elementary step CH3CH2I* → CH2CH2I* + H* on F-covered Ir(111) with 11.6 preadsorbed F atoms per nm², slab area 1.03 × 10⁻¹⁴ cm² per cell | harmonic transition-state theory on RPBE//rev-vdW-DF2 | log10 k_fwd (s⁻¹) at 200 °C: -3.7 | log10 k_fwd (s⁻¹) at 300 °C: -1.1 | log10 k_fwd (s⁻¹) at 400 °C: 0.8 | base-10 logarithm of the per-site reverse rate constant in s⁻¹ at 300 °C and unit coverages: 5.5
a-InGaO (In:Ga = 1:2), In atom (neighbours O at 2.15, 2.24, 2.25, 2.26 and 2.33 Å; H at 1.77 Å; nearest metal Ga at 3.29 Å; 1.77 Å from the defect) at interstitial H (charge -1; as H on metal; nearest metals In at 1.8 Å, Ga at 2.3 Å, Ga at 2.5 Å, In at 3.0 Å and In at 3.1 Å) | LAK ΔSCF on r²SCAN geometries (remark: not checked against measurements; a learned potential made the glass; usually not the lowest form at this charge; without the cell's charged background, about 0.2 eV higher per unit of positive charge) | In 3d chemical shift in binding energy, referenced to the average of all In sites in the defect-free film: -0.18 eV
the gas-phase dissociation Co(MeCp)(chd) → Co(MeCp) + chd, chd: 1,3-cyclohexadiene | r²SCAN-D4//ωB97X-D3(BJ) (remark: not checked against measurements) | D_0: 3.34 eV
am-In2O3, O atom (of a hydroxyl; neighbours In at 2.23 Å (which has 5 O), In at 2.31 Å (5 O), In at 2.38 Å (5 O); H at 0.980 Å; 0.98 Å from the defect) at interstitial H (charge +1; as a hydroxyl; nearest metals In at 2.6 Å, In at 2.7 Å, In at 2.8 Å, In at 2.9 Å and In at 2.9 Å) | r2SCAN (remark: not checked against measurements; a learned potential made the glass; without the cell's charged background, about 0.2 eV higher per unit of positive charge; with the core hole its sign may differ) | initial-state contribution to the O 1s binding energy shift from the average over O atoms in the defect-free film: 0.83 eV | O 1s binding energy shift in the initial-state approximation, relative to the same atom without the defect: 1.46 eV
a-In–Ga–Zn–O with cation ratio In:Ga:Zn = 2:1:3, O atom (bonded to 2 In and 2 Zn at 1.99 to 2.23 Å), defect-free quenched configuration #5 | r²SCAN with semicore states (remark: such values missed their lab check; a learned potential made the glass) | C_Q (e²qQ/h) of ¹⁷O: 2.51 MHz
magnesia [Fm-3m], copper at an interstitial site, q = +2, 1 unpaired spin | HSE06 (partly with r²SCAN force constants) + T-matrix (remark: not checked against measurements; the defect's scattering is probably a little low; a charged defect's resonance can depend on the cell's size; leaves out scattering by the defect's spin or reorientation; rough, as an atom is too loosely held to be harmonic) | lowest resonance frequency of phonon scattering from scattering phase shifts, sharp and broad resonances alike: 1.5 THz
pristine NiAl(110), ordered monolayer of the thiol C12H10S (R-SH → RS* + ½ H2, R = biphenyl-4-yl), 4.33 molecules/nm², 2 per cell | rev-vdW-DF2 | average number of molecule–surface bonds: 3 per molecule | average S(molecule)–Ni(surface) bond distance: 2.26 Å | average S(molecule)–Al(surface) bond distance: 2.48 Å
aqueous [Pt(C2H8N2)(OH)(H2O)]⁺, square planar, singlet, ligand bound by 2 amine N; ligand, in any protonation state: ethylenediamine | B3LYP-D4/C-PCM with 12 explicit outer waters | mean coordination bond length ⟨Pt–N(amine)⟩: 2.046 Å | average Pt–OH bond length: 2.054 Å | average Pt–OH₂ bond length: 2.093 Å | number of hydrogen bonds accepted from the solute by outer-shell water molecules: 7 | number of H-bonds accepted from outer-shell waters: 3
ditantalum nitride [P-31m], vanadium diffusion via vacancies, substituting for Ta, as a complex with a vacant Ta site | r2SCAN (remark: not checked against measurements) | solute–vacancy binding enthalpy at 0 K (positive when the pair is bound): 0.16 eV
low-density a-InGaZnO4 model with ρ = 5.24 g·cm⁻³, O atom (bonded to 1 In and 3 Zn; 2.86 Å from the defect) at an O vacancy holding two H (charge 0; as two H on metals; the missing O was bonded to 1 In, 1 Ga and 1 Zn; nearest metals Ga at 1.7 Å, Zn at 2.0 Å, In at 2.6 Å, Zn at 3.0 Å and In at 3.6 Å) | r2SCAN (remark: not checked against measurements; a learned potential made the glass; includes a lasting rearrangement of the glass; with the core hole its sign may differ) | initial-state contribution to the O 1s binding energy shift from the average over O atoms in the defect-free film: 0.43 eV | O 1s binding energy shift in the initial-state approximation, relative to the same atom without the defect: 0.17 eV
orthorhombic (Pca2_1) Hf0.5Zr0.5O2(001) ferroelectric capacitor with N-terminated TiN(111) electrodes at zero bias, 8 cation planes thick, ordered alloy, rock-salt TiN strained to fit the film, abrupt single-domain model, polarization counted from cubic fluorite, with 1/2 H added for each outermost cation at its top interface | r²SCAN+rVV10 (remark: not checked against measurements; an electrode reconstructed) | up-minus-down polarization difference in n-type SBH, averaged over both electrodes: 0.12 eV | energy difference between the two polarisation directions (upward minus downward): 0.42 J/m^2 | top-electrode voltage at which both polarization states are equally stable (to first order): -0.27 V
oxygen vacancy in 1:1:2 amorphous In-Ga-Zn oxide (In:Ga:Zn cation ratio), 162-atom model no. 4 | HSE06 (remark: a learned potential made the glass; not checked against measurements; corrected for the glass's own relaxation) | long-range migration barrier from the lowest-energy site, charge state +2: 1.23 eV
a-In–Ga–Zn–O with cation ratio In:Ga:Zn = 3:2:1, In atom (bonded to 4 O and 1 H; to 5 O without the defect; 1.90 Å from the defect) at an O vacancy holding one H (charge +1; as H on metal; the missing O was bonded to 1 In, 1 Ga and 2 Zn; nearest metals In at 2.0 Å, Zn at 2.1 Å, Zn at 2.3 Å, Ga at 2.5 Å and In at 3.6 Å) | HSE06 on r²SCAN geometries (remark: such values missed their lab check, which had only other elements; a learned potential made the glass; includes a lasting rearrangement of the glass) | ¹¹⁵In quadrupolar coupling constant C_Q: -113 MHz
SiH2Cl2 adsorbate on RhSi(011) in the MnP structure type (axis setting b < a < c), Si-terminated and precovered with 12.6 Si atoms per nm², slab area 1.58 × 10⁻¹⁴ cm² per cell | rev-vdW-DF2 (remark: the search may have missed a lower arrangement of the layer) | net QTAIM charge on the adsorbate: -0.06 e | ΔΦ (after minus before adsorption): 0.05 eV | highest unscaled harmonic adsorbate frequency ω_max: 2214 cm^-1
single Pd adatom on bare CoSi2(111), ending in a Si-Co-Si trilayer | r²SCAN+rVV10 (remark: this method missed its lab check on metal adatoms) | adatom adsorption energy E_ads (gas-phase atom as zero, negative if bound): -5.428 eV
a 6-layer stack of MoS2 in AbA BcB CaC BcB CaC BcB stacking, sites lettered from the bottom, anions in capitals | LDA (remark: not checked against measurements) | theoretical band-gap energy: 0.8 eV